Calculated properties

Within DFT-r2SCAN, glassy Si–Y–O (29.1 at.% Si, 5.1 at.% Y and 65.8 at.% O) (remark: a learned potential made the glass) is found to have a static dielectric constant of 5.37.
Within DFT-r2SCAN, amorphous Si80Mg13B7 oxynitride with 79% N (remark: a learned potential made the glass) is found to have a static dielectric constant of 8.62.
Within DFT-r2SCAN, glassy BCN:H (46 at.% B, 15 at.% C, 10 at.% N and 29 at.% H, 1.851 g/cc) (remark: a learned potential made the glass) is found to have a static dielectric constant of 6.89.
amorphous Si42Ge27Se26Te5 was studied in DFT-r2SCAN (remark: a learned potential made the glass), where its static dielectric constant equals 14.9.
glassy Hf–Zr–Al–O (22.4 at.% Hf, 7.5 at.% Zr, 4.1 at.% Al and 66 at.% O) was studied in DFT-r2SCAN (remark: a learned potential made the glass), where its static dielectric constant equals 20.0.
glassy Ti–La–Al–O (18.8 at.% Ti, 13 at.% La, 4.3 at.% Al and 63.8 at.% O) was studied in DFT-r2SCAN (remark: a learned potential made the glass), where its static dielectric constant equals 24.7.
glassy SiC$_{0.057}$N$_{0.08}$ (2.356 g/cc) was studied in DFT-r2SCAN (remark: a learned potential made the glass), where its static dielectric constant equals 15.0.
amorphous Hf74Si26 oxynitride with 15% N was studied in DFT-r2SCAN (remark: a learned potential made the glass), where its static dielectric constant equals 15.9.
Within DFT-r2SCAN, amorphous In82Zn12W6 oxide (remark: a learned potential made the glass) is found to have a static dielectric constant of 17.0.
glassy Al–Mg–Ta–O (24.6 at.% Al, 14.2 at.% Mg, 2.9 at.% Ta and 58.3 at.% O) was studied in DFT-r2SCAN (remark: a learned potential made the glass), where its static dielectric constant equals 9.61.
Within DFT-r2SCAN, glassy Al–Lu–Si–O (22.6 at.% Al, 11.3 at.% Lu, 5.1 at.% Si and 61 at.% O) (remark: a learned potential made the glass) is found to have a static dielectric constant of 9.08.
Within DFT-r2SCAN, glassy SiTe (atomic ratio Si:Te = 34:66) (remark: a learned potential made the glass) is found to have a static dielectric constant of 10.6.
Within DFT-r2SCAN, glassy Si–Ca–Ge–O (18.2 at.% Si, 9.1 at.% Ca, 9.1 at.% Ge and 63.6 at.% O) (remark: a learned potential made the glass) is found to have a static dielectric constant of 6.99.
glassy Ti–Nb–Si–O (21.7 at.% Ti, 8.3 at.% Nb, 1.9 at.% Si and 68.1 at.% O) was studied in DFT-r2SCAN (remark: a learned potential made the glass), where its static dielectric constant equals 25.4.
Within DFT-r2SCAN, glassy GeSiSbSe (atomic ratio Ge:Si:Sb:Se = 9:16:9:66) (remark: a learned potential made the glass) is found to have a static dielectric constant of 8.75.
glassy Hf–Al–Nb–O (25 at.% Hf, 7.2 at.% Al, 2.1 at.% Nb and 65.8 at.% O) was studied in DFT-r2SCAN (remark: a learned potential made the glass), where its static dielectric constant equals 18.4.